DFT results

Formula & Space group & Method & Formation energy from the elements [eV/atom] \\
\hline
BaGe$_3$Ni$_5$ & Cmcm & DFT (r2SCAN) & -0.4 \\
B$_3$O$_6$Y & Pca2$_1$ & DFT (r2SCAN) & -3.0 \\